DFT results

DFT-PBEsol gives a single adatom of Ti at a step of type A (square microfacet) on Pd(111) (remark: the same calculation in r2SCAN+rVV10 missed its lab check on metal adatoms; the adatom is metastable, as it's lower once it enters or rearranges the surface) a ΔE_ads at the bottom of the step, from the free atom (negative for exothermic adsorption) of -7.967 eV.